Calculated properties

With r2SCAN, we obtain for the V-Ru-Ir compound VRu2Ir (P1) a volume of 13.6 Å³/atom. With r2SCAN, we obtain for Ti2CoPt (P2/m) a formation energy of -0.64 eV/atom.